DFT results

With ωB97X-D3(BJ), we obtain for gaseous SiPhCl3 (name: trichloro(phenyl)silane) a Hirshfeld charge of the silicon atom of 0.36 e, a Hirshfeld charge on the phenyl ligand of -0.04 e and a charge on each chlorine atom by Hirshfeld partitioning of -0.11 e.
Calculations on gaseous Si(vinyl)F3⁺ (doublet, cation of: trifluoro(vinyl)silane) with ωB97X-D3(BJ) yield a Hirshfeld charge of the silicon atom of 0.72 e, a Hirshfeld charge of the vinyl ligand of 0.67 e, a charge on each fluorine atom by Hirshfeld partitioning of -0.13 e, a Hirshfeld ρ$_{s}$(Si) of 0.06, a vinyl ligand spin population (Hirshfeld analysis) of 0.92 and an unpaired spin population on each fluorine from Hirshfeld analysis of 0.02.
With ωB97X-D3(BJ), we obtain for gaseous SiBr3I⁻ (doublet, anion of: tribromoiodosilane) a Hirshfeld charge of the silicon atom of 0.11 e, a least positive Hirshfeld partial charge among the bromine atoms of -0.30 e, a most positive bromine Hirshfeld atomic charge of -0.22 e, a Hirshfeld charge of the iodine atom of -0.36 e, a Hirshfeld ρ$_{s}$(Si) of 0.38 and a lowest spin population on an individual bromine atom from Hirshfeld analysis of 0.05.
With ωB97X-D3(BJ), we obtain for gaseous Si(iBu)F3⁺ (doublet, cation of: trifluoro(isobutyl)silane) a Hirshfeld charge of the silicon atom of 0.70 e, a Hirshfeld charge on the isobutyl ligand of 0.69 e, a charge on each fluorine atom by Hirshfeld partitioning of -0.13 e, a Hirshfeld ρ$_{s}$(Si) of 0.13, a Hirshfeld spin population on the isobutyl ligand of 0.80 and an unpaired spin population on each fluorine from Hirshfeld analysis of 0.04.
With ωB97X-D3(BJ), we obtain for gaseous SiH3(CF3)⁺ (doublet, cation of: (trifluoromethyl)silane) (remark: the ion is at best metastable) a Hirshfeld charge of the silicon atom of 0.58 e, a charge on each hydrogen atom by Hirshfeld partitioning of 0.01 e, a Hirshfeld partial charge of the trifluoromethyl (CF₃) ligand of 0.40 e, a Hirshfeld ρ$_{s}$(Si) of 0.25, an unpaired spin population on each hydrogen from Hirshfeld analysis of 0.02 and a sum of Hirshfeld atomic spin populations over the trifluoromethyl ligand of 0.70.
Calculations on gaseous SiMe2(NC4H8) (name: dimethyl(pyrrolidino)silicon) with ωB97X-D3(BJ) yield a Hirshfeld charge of the silicon atom of 0.26 e, a stockholder (Hirshfeld) charge on each methyl ligand of -0.09 e, a Hirshfeld charge on the pyrrolidino ligand of -0.08 e, a Hirshfeld ρ$_{s}$(Si) of 0.68, a Hirshfeld spin population per CH3 ligand of 0.08 and a Hirshfeld spin population on the pyrrolidino ligand of 0.15.
With ωB97X-D3(BJ), we obtain for gaseous SiCl3(OAc)⁺ (doublet, cation of: (acetato)trichlorosilane) a Hirshfeld charge of the silicon atom of 0.47 e, a least positive Hirshfeld partial charge among the chlorine atoms of 0.02 e, a most positive chlorine Hirshfeld atomic charge of 0.10 e, a Hirshfeld charge on the acetato ligand of 0.40 e, a Hirshfeld ρ$_{s}$(Si) of 0.01 and a lowest spin population on an individual chlorine atom from Hirshfeld analysis of 0.00.
With ωB97X-D3(BJ), we obtain for gaseous SiMe2(OiPr)⁻ (singlet, anion of: isopropoxodimethylsilicon) a Hirshfeld charge of the silicon atom of -0.09 e, a min. Hirshfeld charge per Me ligand of -0.27 e, a most positive methyl ligand charge (Hirshfeld) of -0.26 e and a Hirshfeld charge on the isopropoxide ligand of -0.37 e.
With ωB97X-D3(BJ), we obtain for gaseous SiH2(OH2)⁺ (doublet, cation of: aquadihydridosilicon) a Hirshfeld charge of the silicon atom of 0.54 e, a Hirshfeld charge on each terminal H atom bonded to the central Si of -0.01 e, a Hirshfeld charge on the aqua ligand of 0.48 e, a Hirshfeld ρ$_{s}$(Si) of 0.81, a Hirshfeld atomic spin population of each lone hydrogen atom on the central silicon of 0.07 and a Hirshfeld spin population on the aqua ligand of 0.06.
With ωB97X-D3(BJ), we obtain for gaseous SiOF2 (name: difluorooxosilicon) a Hirshfeld charge of the silicon atom of 0.76 e, a Hirshfeld charge of the oxygen atom of -0.45 e and a charge on each fluorine atom by Hirshfeld partitioning of -0.15 e.
Calculations on gaseous SiH2(OH)2 (name: dihydroxysilane) with ωB97X-D3(BJ) yield a Hirshfeld charge of the silicon atom of 0.45 e, a Hirshfeld charge on each terminal H atom bonded to the central Si of -0.08 e and a net Hirshfeld charge per coordinated OH group of -0.15 e.
Calculations on gaseous SiCl2(NiPr2)⁻ (singlet, anion of: dichloro(diisopropylamido)silicon) with ωB97X-D3(BJ) yield a Hirshfeld charge of the silicon atom of 0.01 e, a charge on each chlorine atom by Hirshfeld partitioning of -0.32 e and a Hirshfeld charge on the diisopropylamido ligand of -0.37 e.